Calculated properties

Pt/Rh(111) (single adatom, B step, triangular microfacet)
functional: transition-state theory on r²SCAN+rVV10 with PBEsol's prefactor
remark: this method missed its lab check on barriers; the slab's magnetism may be an artefact; the prefactor is assumed, and may be tenfold off
interlayer mass-transport rate per path, exchange mechanism, downward, at 25 °C: 1.2e+06 s⁻¹
interlayer mass-transport rate per path, exchange mechanism, downward, at 100 °C: 2e+07 s⁻¹
interlayer mass-transport rate per path, exchange mechanism, downward, at 250 °C: 5e+08 s⁻¹
interlayer mass-transport rate per path, exchange mechanism, downward, at 400 °C: 3e+09 s⁻¹

gas-phase dissociative ionization e⁻ + ReO(NMe2) → ReO + NMe2⁺ (rearranged) + 2 e⁻
functional: PBE0-D3(BJ)//ωB97X-D3(BJ)
remark: not checked against measurements; a ground state's spin is unsure; lacks the spin-orbit correction
thermochemical threshold at 0 K: 9.84 eV